Computed values

Crystal & System & Functional & Remark & log10 of the uptake selectivity for Ru(0001) over HfO$_2$ (ratio of rates) at 150 °C & log10 of the uptake selectivity for Ru(0001) over HfO$_2$ (ratio of rates) at 250 °C & log10 of the uptake selectivity for Ru(0001) over HfO$_2$ (ratio of rates) at 350 °C \\
\hline
clean ruthenium (0001) versus OH-terminated amorphous HfO$_2$ (6.7 OH/nm²) & initial uptake of HfI4 with no inhibitor, under 10 Pa of precursor & transition-state theory on optB88-vdW//r²SCAN+rVV10 (no better than guessing on published processes) & r2SCAN+rVV10 missed its lab check on sticking probabilities; first steps on ideal surfaces, not a film's selectivity; one patch of a glass that a learned potential made; this approach missed its lab check on selectivity; uptake on HfO2 may be too high; uptake on Ru(0001) may be too high & 0.0 & 0.0 & 0.0 \\